{"compound": "ordered NbAs0.25P0.75", "space_group": "Pc, no. 7", "system": "neutral niobium vacancy (next to 2 As and 4 P), simulation box of 32 atoms", "method": "PBEsol", "remark": "doubtful", "theoretical highest occupied to lowest unoccupied eigenvalue gap [eV]": 0.000}